Computed values

We ran HISS on an O vacancy with added H near the Al$_2$O$_3$/4H-SiC(0001) interface (0.8 Å from interface 1 on the amorphous Al$_2$O$_3$ side, Si-face (0001) 4H-SiC/Al$_2$O$_3$ interface) (remark: one site in one model; shallow levels aren't counted; the passivant doesn't stay bonded at the defect; includes a wider rearrangement of the stack) and found that its stable charge with the Fermi level at the VBM of 4H-SiC is 3 e and its stable charge with the Fermi level at the CBM of 4H-SiC is -1 e. We ran r²SCAN with half a core hole on an O atom (neighbours Ga at 1.98 Å (which has 5 O), In at 2.13 Å (5 O), Ga at 2.14 Å (6 O), In at 2.22 Å (6 O)) in In-Ga-O in the amorphous phase (In:Ga at. ratio 1:2) (undefected host, quenched structure no. 2, broadening width 1 eV, energies corrected to reproduce the experimental peak in ZnO) (remark: such values missed their lab check; a learned potential made the glass) and found that its onset of the O K-edge absorption (where the cross-section reaches 0.25 Mb) is 531.87 eV, its centroid of the O K-edge absorption (over 528 to 548 eV) is 538.72 eV, its peak energy of the O K-edge absorption (1st of 2 peaks) is 535.2 eV and its peak energy of the O K-edge absorption (2nd of 2 peaks) is 538.0 eV. We ran rev-vdW-DF2 on atomic I adsorbed on Al-terminated θ-CuAl2(001) precovered with 19.2 H per nm² (1.46 nm² cell) (remark: the layer rearranges into a higher form than its reference, and a lower one may exist) and found that its net Bader charge on the adsorbate is -0.61 e, its work function change on adsorption is -0.39 eV and its highest harmonic wavenumber of the adsorbate is 119 cm-1. When Ag on Si's site next to interstitial H in diamond cubic Si (Fd-3m) (charge 0, spin 1, about C3v symmetry, nucleus: Si with 3 Si at 2.32 to 2.33 Å and 1 Ag at 2.44 Å, with the most spin, mean of 3 alike) is calculated with hybrid DFT (HSE06) (remark: not fully relaxed; the isotropic part lacks core polarization), the principal ²⁹Si hyperfine value (smallest in size) is -25.0 MHz, the principal ²⁹Si hyperfine value (middle in size) is -25.4 MHz and the principal ²⁹Si hyperfine value (largest in size) is -82.1 MHz. When a self-supporting film (orientation (110), thickness 1.44 nm) of RuSi (Pm$\bar{3}$m) (number of atomic layers: 7, T: 300 K, transport axis: [001]) is calculated with PBEsol on rescaled r²SCAN geometries (remark: not checked against measurements), the ballistic conductance per width (Fermi level shifted by -0.2 eV) is 13.7 G₀/nm, the ballistic conductance per width (Fermi level shifted by -0.1 eV) is 13.5 G₀/nm, the ballistic conductance per width (Fermi level shifted by +0.1 eV) is 12.6 G₀/nm and the ballistic conductance per width (Fermi level shifted by +0.2 eV) is 12.2 G₀/nm. We ran PBEsol on r²SCAN+rVV10 geometries on a free-standing (100) film of 6 cation layers cut from antipolar orthorhombic (Pbca) Hf0.5Zr0.5O2 (indexed on a 10.0 × 5.2 × 5.1 Å cell, Hf and Zr in alternate planes, with 2 NH3 taken up on each face per 27 Å² cell) (remark: not checked against measurements; sensitive to the arrangement of H) and found that its magnitude of the difference between its faces' vacuum levels is 0.00 eV. We ran r²SCAN+rVV10 on an N atom (in C8H25N4Sn; bonded to 2 C and Sn) of reacted Sn(NMe2)4 (turned into C8H25N4Sn (with H from the slab, on Hf and O)) on hydroxylated monoclinic HfO2(001), with 7.6 bridging OH per nm² (coverage 0.95 per nm²) (remark: other products may be lower) and found that its bond length N-C is 1.44 Å, its bond length N-Sn is 2.08 Å and its height above the adsorbate-free surface's top heavy atom is 3.7 Å. When SiH$_2$I$_2$(ads) → SiH$_2$I(ads) + I(ads) on WSi$_2$(112) (tetragonal, Si termination, Cl precoverage 8.0 nm⁻²) (slab area 1.24 × 10⁻¹⁴ cm² per cell) is calculated with rev-vdW-DF2 (remark: this method missed its lab check on clean surfaces' barriers; the surface itself rearranges; the layer rearranges into a lower form than its reference; the layer has a lower arrangement that the search missed; counts from the reactant's rearranged layer; the top may be too high, as its layer is in a higher form than the reactant's; may include a further rebuilding of the surface; no saddle, and the path may rise further), the energy of the proposed path's top above the adsorbed reactant is 2.51 eV. We ran r²SCAN on HSE06 geometries on the (Ga$_{\mathrm{Si}}$ + Ga$_{\mathrm{Si}}$) complex in zinc-blende Si$_{0.5}$Ge$_{0.5}$ (F$\bar{4}$3m) (an ordered alloy, charge -1, spin 1/2, about C2v symmetry, nucleus: Si with 4 Ge at 2.40 Å, 9.92 Å from the atom with the most spin, mean of 2 alike) (remark: the cell is far too small for this state) and found that its net spin on the atom (in its Voronoi cell) is 0.011 electrons. We ran RPBE + harmonic transition-state theory on rescaled r²SCAN geometries and vibrations on C interstitial migration in Hf (P6$_3$/mmc) (fast-diffusion direction, almost isotropic) (remark: the same calculation in r2SCAN missed its lab check on diffusivities) and found that its log10 of the diffusivity in m²/s (100 °C) is -42.5, its log10 of the diffusivity in m²/s (400 °C) is -26.0, its log10 of the diffusivity in m²/s (800 °C) is -18.4, its activation energy of diffusion (Arrhenius slope at 400 °C) is 2.74 eV and its log10 of the diffusion prefactor D0 in m²/s (400 °C) is -5.5. We ran PBEsol on HSE06 geometries on the (Cu$_{\mathrm{i}}$ + Hf$_{\mathrm{Si}}$) complex in α-quartz SiO$_2$ (P3$_2$21) (charge 0, spin 1/2, about C1 symmetry, nucleus: Cu with 2 O at 2.14 to 2.17 Å and 1 Hf at 2.61 Å, part of the defect and with the most spin) (remark: transition-metal guests' couplings missed their lab check; this charge is never the stable one; the orbital term is left out, and may be large) and found that its axial ⁶³Cu hyperfine coupling b (A∥ = a + 2b) is 20.6 MHz. When the (H$_{\mathrm{i}}$ + V$_{\mathrm{Si}}$) complex in ZrSiO$_4$ (I4$_1$/amd) (charge -3, atom: Zr with 8 O at 1.92 to 2.38 Å, 3.5 Å from the defect) is calculated with DFT (r2SCAN), the Bader charge of Zr (ground state) is 2.67 e and the change in the Bader charge of Zr (from the perfect crystal) is -0.08 e. We ran hybrid DFT (HSE06) on tetragonal (P42/nmc) HfO2 with Ba on 3.12% of the cation sites and Mo on 3.12% of the cation sites (stress-free, one quasi-random Hf30BaMoO64 cell) (remark: not checked against measurements; the tetragonal cell is distorted, and is tetragonal only on average) and found that its mean optical permittivity is 4.45. When Nb_4 cluster on the bare TiN(111) surface with Ti as the outermost layer (most stable structure located, not reacted with the substrate) is calculated with RPBE (remark: the same calculation in r2SCAN+rVV10 missed its lab check; the program warned about an electronic state; the slab's magnetism may be an artefact), the binding energy per atom against isolated adatoms (positive if bound) is 0.75 eV and the energy to detach one atom as an isolated adatom is 1.12 eV. We ran hybrid DFT (HSE06) on Co$_{\mathrm{B}}$ in zinc-blende BN (charge +1, spin 1/2, about Cs symmetry, nucleus: Co with 4 N at 1.74 to 1.75 Å, part of the defect and with the most spin) and found that its net spin on the atom (in its Voronoi cell) is 0.850 electrons, its net s spin on the atom (in its PAW sphere) is 0.003 electrons, its net p spin on the atom (in its PAW sphere) is 0.071 electrons and its net d spin on the atom (in its PAW sphere) is 0.760 electrons. When BH$_3$* on B-precovered Ir(211), 3.7 B nm⁻² (slab area 1.09 × 10⁻¹⁴ cm² per cell) is calculated with rev-vdW-DF2 (remark: a bond is so stretched that an adsorbate may be little more than its pieces; an adsorbed state may be short-lived), the shortest bond from adsorbate B to surface Ir is 2.18 Å, the shortest bond from adsorbate H to surface Ir is 1.66 Å and the B-H bond length within the adsorbate is 1.20 Å. When an O atom (bonded to 3 Ga; 3.36 Å from the defect) at interstitial H (charge -1; as a hydroxyl; nearest metals Ga at 2.4 Å, Ga at 2.6 Å, Ga at 3.0 Å, Ga at 3.4 Å and Ga at 3.4 Å) in amorphous-phase Ga$_2$O$_3$ is calculated with HSE06 on r²SCAN geometries (remark: such values missed their lab check; a learned potential made the glass; metals trap two of the electrons; includes a lasting rearrangement of the glass), the quadrupole coupling C_Q of ¹⁷O is 5.21 MHz. When H at the Σ5 (310)[001] symmetric tilt grain boundary in bcc W (interstitial segregant, 6.3 atoms/nm² of boundary) is calculated with r²SCAN + Landauer transport (remark: this method missed its lab check on pure metals' clean boundaries; the functionals differ widely on the added resistance; may not be converged), the specific resistance added to the clean boundary's is 0.050 fΩ m², the specific resistance is 1.19 fΩ m², the mean electron reflection probability is 50.8 % and the Landauer conductance per area is 0.4284 ×10¹⁵ S/m². When the gas-phase exchange SiH$_2$Cl$_2$ + SiH$_4$ = 2 SiH$_3$Cl is calculated with PBE0-D3(BJ)//ωB97X-D3(BJ) (remark: not checked against measurements), the reaction enthalpy at 298 K is 7.8 kJ/mol. We ran harmonic transition-state theory on rev-vdW-DF2 on SiHSiH* dissociation to 2 SiH* on Rh(100) (remark: this method missed its lab check on barriers; an adsorbate has partly split) and found that its log10 of the forward rate constant in s⁻¹ (200 °C) is 1.1, its log10 of the forward rate constant in s⁻¹ (300 °C) is 3.2 and its log10 of the forward rate constant in s⁻¹ (400 °C) is 4.6. We ran r²SCAN+rVV10 on the reaction La-O + HCl → La-Cl + H-O of one molecule with one La-O bond in vitreous La$_2$O$_3$ (min. found across such bonds) (remark: this method missed its lab check on reaction energies; a learned potential made the glass; the search is unsure in glasses with a metal; the attacked bond doesn't fully break) and found that its reaction energy (from the free gas and the empty glass, negative if favourable) is -2.91 eV. We ran LAK on r²SCAN geometries on magnesium-doped InAlP$_2$ (P-4m2) containing 3.4×10²⁰ cm⁻³ of substitutional Mg_In (3.12% of that sublattice) (ordered alloy, periodic dopants in charge state q = 0, undoped lattice parameters from r2SCAN, w/o SOC) (remark: the same calculation in HSE06 missed its lab check) and found that its calculated change in the band gap on doping (between the host-like band edges) is 0.000 eV. We ran HISS on the O$_2$ interstitial in amorphous Ga-Zn oxide with a cation ratio of Ga:Zn = 1:1 (remark: a learned potential made the glass; not checked against measurements, and a related check on crystals missed) and found that its standard deviation over sites beside voids of the transition level (0/-2) is 0.18 eV, its standard deviation over sites beside voids of the transition level (0/-1) is 0.31 eV and its standard deviation over sites beside voids of the transition level (-1/-2) is 0.32 eV. We ran r²SCAN ΔSCF on r²SCAN+rVV10 geometries on a surface O atom (bonded to 2 Zr, and to Al of the adsorbate; 0.2 Å below the adsorbate-free surface's top heavy atom) beside the adsorbed product of the step O-H* + AlMe2Cl → O-AlMeCl* + CH4 on hydroxylated monoclinic ZrO$_2$(001) surface (7.5 bridging OH/nm²) (adsorbed at a surface density of 0.93 × 10¹⁴ per cm²) (remark: its lab check passed, but had no case like this; the product may have lower forms) and found that its core-level O 1s binding energy (from the vacuum level of the adsorbate-free surface, calibrated to one measured line) is 535.46 eV, its core-level O 1s binding-energy shift (relative to the substrate's own line) is 0.44 eV, its initial-state part of the O 1s shift (relative to the substrate's own line) is 0.00 eV and its final-state (screening) part of the O 1s shift (relative to the substrate's own line) is 0.44 eV. When an additional tungsten atom in the amorphous LaAlO$_3$ matrix (q = +1 e, Fermi level in mid-gap, arithmetic mean over the global-minimum sites of the cells) is calculated with DFT (r2SCAN) (remark: not checked against measurements; a learned potential made the glass), the solution energy (against bulk W) is 3.86 eV and the solution energy (against a free W atom) is -4.06 eV. When polar orthorhombic (Pca21) ZrO$_2$ with Sc on 12.5% of the cation sites and Mo on 6.25% of the cation sites (fully relaxed, single Zr$_{26}$Sc$_4$Mo$_2$O$_{64}$ SQS) is calculated with DFT (r2SCAN) (remark: not checked against measurements), the lattice constant a is 5.294 Å, the lattice constant b is 5.057 Å and the lattice constant c is 5.085 Å. We ran DFT (r2SCAN) on an O atom (bonded to 1 Ga and 3 Zn; 3.36 Å from the defect) at an O vacancy (charge +2; the missing O was bonded to 1 Ga and 3 Zn; nearest metals Zn at 1.7 Å, Zn at 2.4 Å, Ga at 2.4 Å, Zn at 3.0 Å and Ga at 3.3 Å) in amorphous In-Ga-Zn oxide (In:Ga:Zn = 1:1:2) (remark: not checked against measurements; a learned potential made the glass; includes a lasting rearrangement of the glass; without the cell's charged background, about 0.2 eV higher per unit of positive charge; with the core hole its sign may differ) and found that its initial-state O 1s binding-energy shift (relative to its element's mean in the defect-free film) is 0.51 eV and its initial-state O 1s binding-energy shift (relative to the same atom without the defect) is -0.03 eV. We ran DD-PBE0 on HSE06 geometries on Ru$_{\mathrm{C}}$ in C (Fd$\bar{3}$m) (charge -1, spin 1/2, about C3v symmetry, nucleus: C with 4 C at 1.52 to 1.55 Å, 3.8 Å from the atom with the most spin, mean of 3 alike) and found that its isotropic ¹³C hyperfine coupling a is 44.2 MHz, its axial ¹³C hyperfine coupling b (A∥ = a + 2b) is 2.18 MHz and its net spin on the atom (in its Voronoi cell) is 0.024 electrons. We ran DFT (r2SCAN) on an additional ruthenium atom in the amorphous SrTiO$_3$ matrix (charge +3 e, most stable site in each amorphous cell, cell-averaged) (remark: a learned potential made the glass) and found that its Bader charge of Ru is 1.42 e and its net spin moment is 2 μB. We ran ωB97X-D3(BJ) on the reactant complex of the gas-phase abstraction Ti(N(CH3)2)2Cl2 + H → Ti(N(CH3)2)2Cl + HCl (S = 1/2) and found that its net spin population on the first reactant's atoms is 0.86. We ran harmonic transition-state theory on optB88-vdW//rev-vdW-DF2 on the reaction AlH3(N(CH3)3)* → AlH2(N(CH3)3)* + H* on Mo(110) precovered with 10.7 F per nm² (1.12 nm² cell) (remark: the same calculation in rev-vdW-DF2 missed its lab check on clean surfaces' barriers; the layer has a lower arrangement that the search missed; the layer rearranges into a higher form than its reference, and a lower one may exist; may be too fast, as any rise to the separated fragments isn't counted) and found that its log10 of the reaction probability per collision from the gas (300 °C, if the layer doesn't block it) is 0.0. When the etch step Cl2(g) → 2 Cl (each on 4 Ni) (Cl2 breaking its Cl-Cl bond) on Ni(100) at zero adsorbate coverage (periodic surface cell, 0.96 nm² in area) is calculated with r²SCAN+rVV10 (remark: not checked against measurements), the reaction energy (from the separated reactants to the product) is -5.91 eV.